Simulation summary

amorphous Al2O3 with 7.2 OH per nm², 1,2-ethanedithiol adsorbed, 1.11 nm² cell; r2SCAN+rVV10 (remark: one patch of a glass that a learned potential made; the slab has a lower form); d(S_ads–Al_surf), shortest: 2.54 Å; d(H_ads–O_surf), shortest: 1.81 Å; Bader charge of the adsorbate: -0.01 e